{"formula": "PdFe₄Pt₂", "sg": "Cm, monoclinic", "xc": "DFT (PBEsol)", "remark": "doubtful: the cell and its end members may not have kept one structure", "energy of mixing ΔE_mix (reference states: PdPt₆ and PdFe₆, both in space group C2/m) [meV per atom]": -111.3}
{"formula": "RhCoAl₂(110) surface", "sg": "Fm-3m, cubic", "case": "16.4 Å thick", "xc": "HSE06 hybrid DFT", "work function φ [eV]": 4.9}
{"formula": "CuBSSe", "sg": "I2₁2₁2₁, orthorhombic", "xc": "DFT (PBEsol)", "orientationally averaged electronic relative permittivity ε_r,∞": 9.392, "static refractive index n(0) averaged over directions": 3.065}
{"formula": "Sn₂OFBr", "sg": "Cmme, orthorhombic", "xc": "DFT (PBEsol)", "conduction-band effective mass [m0]": 0.30}
{"formula": "Nb₂Pt₃S₈Se₂", "sg": "P-3m1, trigonal", "case": "As(Se), on 1 of 6 sublattice sites", "xc": "rVV10", "electronic DOS in a window of about ±0.4 eV centered on the Fermi energy [states/eV per atom]": 0.389}
{"formula": "Hf₂CuGe₂(001) surface", "sg": "C2/m, monoclinic", "case": "8.6 Å thick", "xc": "HSE06 hybrid DFT", "work function φ [eV]": 3.9}
{"formula": "PdPbF₆", "sg": "R-3m, rhombohedral", "xc": "DFT (PBEsol)", "remark": "without LO-TO splitting", "highest-frequency Γ mode without LO–TO splitting [cm⁻¹]": 567}
{"formula": "InSnSb", "sg": "R3m", "case": "Pt substituting for In (site 1 of 2), 1 in 8", "xc": "DFT (PBEsol)", "ΔE_sub [eV]": -0.3}